{"compound": "ordered Ba0.5Sr0.5Po", "space_group": "P4/mmm", "method": "PBEsol+D3", "GH [GPa]": 19.39, "isotropic Young's modulus in the Voigt–Reuss–Hill (VRH) scheme [GPa]": 49.04, "mixing energy relative to BaPo and SrPo in the Fm-3m structure [meV per atom]": 21.45, "ν (Hill average)": 0.265, "polycrystalline longitudinal sound velocity [km/s]": 3.031, "transverse elastic wave velocity in the polycrystal [km/s]": 1.715}
{"compound": "KSrSb", "space_group": "P6_3/mmc", "method": "MACE-MPA-0 (machine-learned potential)", "GH [GPa]": 14.36, "isotropic Young's modulus in the Voigt–Reuss–Hill (VRH) scheme [GPa]": 35.73, "elastic stiffness coefficient c11 [GPa]": 39.32, "elastic stiffness coefficient c12 [GPa]": 17.40, "elastic stiffness coefficient c13 [GPa]": 13.99, "elastic stiffness coefficient c33 [GPa]": 40.05}
{"compound": "MgY3Ir2", "space_group": "P4/mmm", "method": "PET-MAD-S 1.6 (machine-learned potential)", "GH [GPa]": 33.78, "isotropic Young's modulus in the Voigt–Reuss–Hill (VRH) scheme [GPa]": 86.80, "elastic stiffness coefficient c11 [GPa]": 124.9, "elastic stiffness coefficient c12 [GPa]": 63.24, "elastic stiffness coefficient c13 [GPa]": 48.64, "elastic stiffness coefficient c33 [GPa]": 70.00}
{"compound": "ordered Mg0.5Cd1.5SnO4", "space_group": "Pm", "method": "SevenNet-l3i5 (machine-learned potential)", "GH [GPa]": 44.66, "isotropic Young's modulus in the Voigt–Reuss–Hill (VRH) scheme [GPa]": 120.7, "highest Γ-point phonon frequency of the simulation cell [1/cm]": 584.1, "mixing energy relative to Cd2SnO4 and Mg2SnO4 in the Pbam structure [meV per atom]": 15.30, "ν (Hill average)": 0.351, "polycrystalline longitudinal sound velocity [km/s]": 5.367}
{"compound": "Co3Pd3Ni", "space_group": "R3m", "method": "EAM (force field)", "GH [GPa]": 57.03, "isotropic Young's modulus in the Voigt–Reuss–Hill (VRH) scheme [GPa]": 154.3, "elastic stiffness coefficient c11 [GPa]": 271.6, "elastic stiffness coefficient c12 [GPa]": 136.8, "elastic stiffness coefficient c13 [GPa]": 118.0, "elastic stiffness coefficient c33 [GPa]": 280.0}
{"compound": "Ca2Pd5PtAl4", "space_group": "Cmmm", "method": "SevenNet-0 (machine-learned potential)", "GH [GPa]": 38.33, "isotropic Young's modulus in the Voigt–Reuss–Hill (VRH) scheme [GPa]": 103.0, "highest Γ-point phonon frequency of the simulation cell [1/cm]": 363.5, "ν (Hill average)": 0.344, "polycrystalline longitudinal sound velocity [km/s]": 4.797, "transverse elastic wave velocity in the polycrystal [km/s]": 2.339}
{"compound": "LiSrBi", "space_group": "P4/nmm", "method": "GGA-PBEsol", "GH [GPa]": 22.48, "isotropic Young's modulus in the Voigt–Reuss–Hill (VRH) scheme [GPa]": 54.62, "elastic stiffness coefficient c11 [GPa]": 69.15, "elastic stiffness coefficient c12 [GPa]": 12.68, "elastic stiffness coefficient c13 [GPa]": 21.33, "elastic stiffness coefficient c33 [GPa]": 42.42}
{"compound": "ordered FeSc2Si1.5Ge0.5", "space_group": "Cm", "method": "MACE-MPA-0 (machine-learned potential)", "GH [GPa]": 62.36, "isotropic Young's modulus in the Voigt–Reuss–Hill (VRH) scheme [GPa]": 156.1, "highest Γ-point phonon frequency of the simulation cell [1/cm]": 354.8, "mixing energy relative to FeSc2Si2 and FeSc2Ge2 in the Immm structure [meV per atom]": 9.287, "ν (Hill average)": 0.252, "polycrystalline longitudinal sound velocity [km/s]": 6.417}
{"compound": "Sc2LiAl2", "space_group": "P4/mbm", "method": "PET-OMAD-S (machine-learned potential)", "GH [GPa]": 22.17, "isotropic Young's modulus in the Voigt–Reuss–Hill (VRH) scheme [GPa]": 58.53, "elastic stiffness coefficient c11 [GPa]": 55.77, "elastic stiffness coefficient c12 [GPa]": 48.40, "elastic stiffness coefficient c13 [GPa]": 50.93, "elastic stiffness coefficient c33 [GPa]": 95.21}
{"compound": "MoRu2Ni2", "space_group": "I4mm", "method": "SevenNet-0 (machine-learned potential)", "GH [GPa]": 41.56, "isotropic Young's modulus in the Voigt–Reuss–Hill (VRH) scheme [GPa]": 119.0, "elastic stiffness coefficient c11 [GPa]": 318.6, "elastic stiffness coefficient c12 [GPa]": 250.2, "elastic stiffness coefficient c13 [GPa]": 290.9, "elastic stiffness coefficient c33 [GPa]": 356.2}
{"compound": "MgBeCd4Zn2Te8", "space_group": "Cm", "method": "MACE-MPA-0 (machine-learned potential)", "GH [GPa]": 14.79, "isotropic Young's modulus in the Voigt–Reuss–Hill (VRH) scheme [GPa]": 39.37, "highest Γ-point phonon frequency of the simulation cell [1/cm]": 419.2, "mixing energy relative to MgCd2ZnTe4 and BeCd2ZnTe4 in the P3m1 structure [meV per atom]": -3.487, "ν (Hill average)": 0.331, "polycrystalline longitudinal sound velocity [km/s]": 3.365}
{"compound": "MnZn12", "space_group": "Im-3", "method": "MACE-MPA-0 (machine-learned potential)", "GH [GPa]": 10.56, "isotropic Young's modulus in the Voigt–Reuss–Hill (VRH) scheme [GPa]": 30.11, "elastic stiffness coefficient c11 [GPa]": 82.23, "elastic stiffness coefficient c12 [GPa]": 59.77, "elastic stiffness coefficient c44 [GPa]": 10.14, "highest Γ-point phonon frequency of the simulation cell [1/cm]": 188.8}
{"compound": "TaWS2Te2", "space_group": "P-6m2", "method": "HSE06+D3(BJ)", "GH [GPa]": 36.79, "isotropic Young's modulus in the Voigt–Reuss–Hill (VRH) scheme [GPa]": 92.39, "elastic stiffness coefficient c11 [GPa]": 149.3, "elastic stiffness coefficient c12 [GPa]": 72.83, "elastic stiffness coefficient c13 [GPa]": 16.85, "elastic stiffness coefficient c33 [GPa]": 92.93}
{"compound": "BaSrSnO4", "space_group": "Cmcm", "method": "rigid-ion Morse (force field)", "GH [GPa]": 52.14, "isotropic Young's modulus in the Voigt–Reuss–Hill (VRH) scheme [GPa]": 134.1, "highest Γ-point phonon frequency of the simulation cell [1/cm]": 835.3, "mixing energy relative to Ba2SnO4 and Sr2SnO4 in the I4/mmm structure [meV per atom]": 8.948, "ν (Hill average)": 0.286, "polycrystalline longitudinal sound velocity [km/s]": 5.317}
{"compound": "Ti2Co3Cu3", "space_group": "Fmmm", "method": "EAM (force field)", "remark": "doubtful: it relaxed to a cell whose proportions differ from the given one's by over 8%", "GH [GPa]": 41.65, "isotropic Young's modulus in the Voigt–Reuss–Hill (VRH) scheme [GPa]": 112.0, "highest Γ-point phonon frequency of the simulation cell [1/cm]": 327.7, "mixing energy relative to TiCu3 and TiCo3 in the Pm-3m structure [meV per atom]": 5.855, "ν (Hill average)": 0.344, "polycrystalline longitudinal sound velocity [km/s]": 4.838}
{"compound": "NiTaO4", "space_group": "I4_1md", "method": "PET-OMat-S (machine-learned potential)", "GH [GPa]": 56.79, "isotropic Young's modulus in the Voigt–Reuss–Hill (VRH) scheme [GPa]": 149.8, "elastic stiffness coefficient c11 [GPa]": 292.9, "elastic stiffness coefficient c12 [GPa]": 47.51, "elastic stiffness coefficient c13 [GPa]": 102.8, "elastic stiffness coefficient c33 [GPa]": 167.9}